{"compound": "monoclinic HfO₂", "space_group": "No. 14", "system": "O vacancy complexed with W replacing Hf, on the O site with 4 Hf neighbours at a mean 2.20 Å, net spin 2 μB at charge +2 and 1 μB at charge +1, in a metastable form at charge +2", "method": "hybrid DFT (HSE06)", "total mass-weighted distortion ΔQ (+2/+1) [amu^½ Å]": 3.63, "largest single-atom relaxation between charge states +2 and +1 [Å]": 0.16}
{"compound": "GaAs (111)B (clean, 2x2 reconstruction)", "system": "reaction Ga(C2H5)3(g) → Ga(C2H5)2* + C2H5* (dissociative adsorption) at two atoms of one trimer (bare As and bare As), 1.66 nm² cell", "method": "r2SCAN+rVV10", "remark": "this method missed its lab check on barriers", "Ea (relative to the adsorbed state) [eV]": 1.32, "transition state energy with respect to the isolated reactants [eV]": 0.52, "overall reaction barrier, maximum energy rise from any state to a subsequent state [eV]": 1.32}
{"compound": "wurtzite AlN", "space_group": "P63mc", "system": "C on N's site next to C on N's site, charge +3, spin 1/2, about Cs symmetry, nucleus: C with 1 C at 1.34 Å and 4 Al at 1.93 to 2.30 Å, part of the defect, 1.34 Å from the atom with the most spin", "method": "DD-PBE0 on HSE06 geometries", "A_iso(¹³C) [MHz]": 5.59, "¹³C anisotropic hyperfine parameter b (A∥ = a + 2b) [MHz]": 28.7, "spin density integrated over the atom's Voronoi cell [electrons]": 0.287}
{"compound": "N on As's site with added H near the interface of Al2O3 on As-terminated In0.5Ga0.5As(001)", "system": "3.8 Å into the In0.5Ga0.5As from interface 1, the upper As-terminated (001) face of In0.5Ga0.5As against Al2O3", "method": "HISS", "remark": "one site in one model; includes a wider rearrangement of the stack; the same calculation in HSE06 missed its lab check", "Et − Ev (+1/-1), In₀.₅Ga₀.₅As [eV]": 0.83}
{"compound": "Hf", "space_group": "No. 194", "system": "F–vacancy complex, vacancies in equilibrium, under 1 bar each of HF and H2, if no compound forms", "method": "DFT (r2SCAN)", "remark": "not checked against measurements", "log₁₀ ceq (dissolved F atoms per host atom, T = 100 °C)": -12.6, "log₁₀ ceq (dissolved F atoms per host atom, T = 400 °C)": -8.5, "log₁₀ ceq (dissolved F atoms per host atom, T = 800 °C)": -6.6}
{"compound": "Rh(CH2CHCHCH2)Cp adsorbed on Rh(211) precovered with 7.9 NH per nm²", "system": "1.78 nm² cell", "method": "rev-vdW-DF2", "remark": "this method missed its lab check on clean surfaces; it binds differently on the clean surface", "E_ads − E_ads(clean surface), positive if weaker [eV]": 2.88}
{"compound": "α-cristobalite SiO₂(101) with single silanols (one OH per surface Si) at 4.9 per nm²", "system": "reaction O-Ni(iPr-amd)* + N2H4 → O-Ni(NHNH2)* + HiPr-amd (co-reactant's ligand exchange; following O-H* + Ni(iPr-amd)2 → O-Ni(iPr-amd)* + HiPr-amd; the grafted Ni is bonded to one O and one OH of the surface; iPr-amd = N,N'-diisopropylacetamidinato), 1.63 nm² cell", "method": "RPBE//r2SCAN+rVV10", "remark": "not checked against measurements; the reference surface isn't in its lowest form; the reference surface relaxed to a lower form; the surface rearranged as it relaxed", "reactant adsorption energy (negative if bound) [eV]": -0.79, "overall reaction energy, from separated reactants to separated products [eV]": 0.03, "reaction energy for the lowest-energy site found, between separated reactants and separated products [eV]": -0.43, "energy of the adsorbed products relative to the separated reactants, before desorption [eV]": -0.46, "product desorption energy [eV]": 0.49}
{"compound": "a single S adatom on bare TiN(111), ending in Ti", "method": "transition-state theory on rev-vdW-DF2", "remark": "the same calculation in r2SCAN+rVV10 missed its lab check on barriers; the program warned about an electronic state; only a scale, as the barrier is under 3 kT", "adatom hop rate per path along the easy diffusion direction at 400 °C [s⁻¹]": 1.3e+11}
{"compound": "a-In₂O₃", "system": "O atom (of a hydroxyl; neighbours In at 2.14 Å (which has 5 O), In at 2.28 Å (5 O), In at 2.34 Å (6 O); H at 1.027 Å; 1.03 Å from the defect) at interstitial H (charge +1; as a hydroxyl; nearest metals In at 2.6 Å, In at 2.7 Å, In at 2.7 Å, In at 2.9 Å and In at 2.9 Å)", "method": "r2SCAN with half a core hole", "remark": "such values missed their lab check; a learned potential made the glass", "O K-edge XANES onset shift (same atom, with defect minus without) [eV]": 1.73, "E_centroid(with defect) − E_centroid(without defect) for the same atom's O K-edge absorption [eV]": 1.37}
{"compound": "Mo at the Ru(0001)/bilayer graphene coincidence interface", "system": "one solute atom per 0.82 nm², matched at 13:16 surface cells, rotated by 13.9°, graphene strained by -1% and -1%", "method": "RPBE+D4", "remark": "the same calculation in r2SCAN missed its lab check; an idealized interface, with no sites tried inside the graphene; its dispersion energy is unsure; its electronic state is unsure", "strengthening/embrittling energy per solute atom in the Rice-Wang model (solute on the cleaved graphene face, embrittling when negative) [eV]": 6.54}
{"compound": "reaction Ru(Me-amd)2(CO)2* → Ru(Me-amd)(CO)2* + Me-amd* on Ru(10-15) precovered with 10.6 B per nm²", "system": "1.69 nm² cell, Me-amd: N,N'-dimethylacetamidinate", "method": "RPBE//rev-vdW-DF2", "remark": "the surface itself rearranges; the search may have missed a lower arrangement of the layer; only an estimate, as no saddle converged; it binds differently on the clean surface", "ΔEa,app (covered − clean), with gas-phase reference states [eV]": 1.13}
{"compound": "clean InN(0001) with a 2×2 In-adatom reconstruction", "system": "reaction HCl(g) → Cl* + H* (dissociative adsorption; Cl goes to the In adatom and H to the In rest atom) at an adatom and the nearest rest atom (bare In and bare In), 1.30 nm² cell", "method": "RPBE//r2SCAN+rVV10", "remark": "not checked against measurements; its electronic state is in doubt; the path was followed in a higher electronic state; the surface has already gained unpaired spins", "reactant adsorption energy (negative if bound) [eV]": 0.00}
{"compound": "CHCHCHC surface species on a Ni₂Al₃(10-11) slab with aluminum termination", "method": "rev-vdW-DF2", "remark": "this method missed its lab check", "formation energy relative to CH₄(g) and H₂(g) [eV]": 3.77}
{"compound": "InGaZnO4", "space_group": "P2/m", "system": "Mg on Zn's site next to W on In's site, Ga and Zn ordered in rows, charge +1, spin 1, on the In site with 6 O at a mean 2.19 Å, about C1 symmetry, nucleus: In with 6 O at 2.14 to 2.24 Å, 3.34 Å from the atom with the most spin, mean of 2 alike", "method": "hybrid DFT (HSE06)", "remark": "sensitive to the k-mesh; the isotropic part lacks core polarization", "smallest-magnitude principal component of the indium-115 hyperfine interaction [MHz]": 232, "principal ¹¹⁵In hyperfine coupling constant of intermediate magnitude [MHz]": 233, "largest-magnitude principal value of the ¹¹⁵In hyperfine tensor [MHz]": 241}
{"compound": "MgO", "system": "Na replacing Mg complexed with N replacing O, charge -1, spin 1/2, about C4v symmetry, nucleus: Mg with 5 O at 2.05 to 2.11 Å and 1 N at 2.10 Å, 2.1 Å from the atom with the most spin", "method": "DD-PBE0 on HSE06 geometries", "²⁵Mg nuclear quadrupole coupling constant [MHz]": 1.16, "spin density integrated over the atom's Voronoi cell [electrons]": 0.052}
{"compound": "AlAs", "system": "Cr replacing Al, in its lowest form at each charge", "method": "DFT (r2SCAN)", "remark": "not checked against measurements", "lowest principal value of the elastic dipole tensor for q = -1, EF = E_VBM (positive = expansive) [eV]": -1.2, "middle principal elastic dipole moment at charge -1, Fermi level at VBM (sign convention: positive expands the crystal) [eV]": 3.2, "largest principal elastic dipole component, q = -1, Fermi level referenced to and set at the VBM (positive sign for lattice dilation) [eV]": 3.2}
{"compound": "bulk InSb (F-43m) in which 3.12% of the antimony sites are occupied by tellurium (impurity density 4.5×10²⁰ cm⁻³)", "system": "periodic array of neutral dopants, at the undoped r2SCAN+rVV10 lattice", "method": "DFT (r2SCAN)", "remark": "the same calculation in HSE06 missed its lab check", "change in the electron optical mass on including SOC (rigid bands of the undoped host filled with as many electrons) [%]": -1}
{"compound": "4H-SiC", "system": "C vacancy complexed with vanadium replacing Si, on the hexagonal site of C and the hexagonal site of Si, net spin 2 μB at charge +1 and 1 μB at charge 0", "method": "DFT (r2SCAN)", "remark": "the spin is unsure; such energies were too low in their lab check", "photon energy of vertical emission on electron capture at charge +1, if radiative [eV]": 1.09, "E_abs for electron photoemission to the conduction band from q = 0 (vertical) [eV]": 2.02, "vertical emission energy for radiative hole capture at charge state 0 [eV]": 0.59, "optical ionization energy (vertical) for hole detrapping from charge +1 [eV]": 1.52}
{"compound": "Ti(0001) with adsorbed B₂H₆ and no other surface species or termination layer", "system": "coverage 0.84 per nm², reacted: split into BH2 (on Ti), BH3 (on Ti) and H (on Ti), 3 B-H bonds opened", "method": "rev-vdW-DF2", "remark": "the program warned about an electronic state", "closest bonding distance of adsorbate B to surface Ti [Å]": 2.18}
{"compound": "prereaction complex for gas-phase formation of W(NH₂NH)Br₄ and HBr from WBr₅ and N₂H₄ by protonolysis", "system": "doublet", "method": "PW6B95-D3(BJ)//ωB97X-D3(BJ)", "remark": "not checked against measurements; strong spin-orbit coupling is left out", "298 K enthalpy referenced to the isolated reactants [kJ/mol]": -120.4}
{"compound": "anatase TiO₂", "system": "interstitial Hf (Hfᵢ) diffusion, path: the lowest for long-range travel, charge +4", "method": "DFT (PBEsol)", "remark": "not checked against measurements", "Em [eV]": 1.89, "activation volume for migration (positive when the barrier increases with pressure) [Å^3]": -2.5, "strain derivative of the migration barrier for biaxial strain in the (001) plane (tensile positive) [meV/%]": 31, "(∂Em/∂ε)_min over orientations, uniaxial stress along [100], tension positive [meV/%]": -90, "maximum strain derivative of the migration barrier over orientations, uniaxial stress along [100] (tensile strain positive) [meV/%]": 116}
{"compound": "2H-MoTe2 (P63/mmc) with Sn on 4.17% of the Mo sites (5.4×10²⁰ cm⁻³)", "system": "bulk layered crystal, periodic array of neutral dopants, at the undoped r2SCAN+rVV10 lattice, no spin-orbit coupling", "method": "TASK on r2SCAN+rVV10 geometries", "remark": "not checked against measurements; one dopant per cell can't show mixed charge states", "no. of free carriers per dopant (host conduction or valence band)": 0.00}
{"compound": "GaN", "system": "Ca replacing Ga complexed with Al replacing Ga, charge +1, spin 1, about C1 symmetry, nucleus: N with 3 Ga at 1.96 to 1.98 Å and 1 Ca at 2.26 Å, 3.84 Å from the atom with the most spin", "method": "hybrid DFT (HSE06)", "Np↑ − Np↓ in the atom's PAW sphere [electrons]": 0.493}
{"compound": "gaseous TeCl(NEt2)", "system": "name: chloro(diethylamido)tellurium", "method": "CCSD(T)//ωB97X-D3(BJ)", "remark": "not checked against measurements", "vertical ionisation energy (VIE) [eV]": 8.13, "EA_vert [eV]": 0.17, "adiabatic electron affinity (AEA) [eV]": 1.46, "vertical detachment energy (VDE) of the anion [eV]": 2.75}